Calculated properties

rVV10 predicts that TaWSe₄ (C2/m) (remark: doubtful: it includes the strain energy of another functional's geometry) has a formation energy of -0.55 eV atom⁻¹. DFT (PBE) gives NiZnSe₂ (R-3m) a formation energy of -0.24 eV atom⁻¹. DFT (PBEsol) predicts that a (10-10)-oriented Ru₂B₃ surface (P6₃/mmc) (5.0 Å thick film) has a work function φ of 5.17 eV. PET-OMAD-S (machine-learned potential) gives a neutral S vacancy (site 3 of 6) in HgZn7S6Te2 (P3m1) (48-atom cell, from the pure elements) an E_f of 1.25 eV. r2SCAN meta-GGA predicts that a (001)-oriented Pb₃Se₂Te surface (Immm) (13.2 Å thick film) has an electron affinity of 3.58 eV. HSE06@PBE gives the (11-20) surface of NaYS2 (R-3m) (6.0 Å film) a VBM depth below vacuum of 5.19 eV. DFT-LDA gives Ag2InGaTe4 (I-4) a cell length a of 6.321 Å and a c of 12.21 Å. SevenNet-l3i5 (machine-learned potential) gives the neutral point defect Hᵢ in PbFCl-type BaHCl (24-atom cell, μ_i = μ_i(pure element)) an E_f of 0.94 eV.